Simulation summary

| formula | case | functional | remark | result |
|---|---|---|---|---|
| amorphous In-Ga-Zn-O (In:Ga:Zn = 1:1:4) | O atom (bonded to 4 Zn; 2.53 Å from the defect) at an O vacancy with one H 4.2 Å away (charge -1; as H on metal; the missing O was bonded to 4 Zn; the metals nearest to the vacant site are Zn at 1.5 Å, Zn at 1.7 Å, In at 2.1 Å, Zn at 2.7 Å and Zn at 3.3 Å) | r2SCAN | such values missed their lab check; a learned potential made the glass; it may ionize in a larger cell; metals trap two of the electrons, and in HSE06 such forms are almost never as stable as charge +1 | oxygen-17 quadrupolar coupling C_Q -1.24 MHz; η$_Q$ 0.54 |
| second intermediate in the aqueous cleavage of the Si-H bond of SiH3-H by water (helped by NH3) | 3 further explicit waters, etchant at 1 mol/L, associative path; at this point: with the bond broken and a new group on the center | ωB97M-V/SMD//B3LYP-D4 | - | IAO atomic charge at the Si centre 1.02 e; IAO charge on the leaving H -0.50 e; Wiberg bond order (WBO) of the new silicon–oxygen bond 0.78 |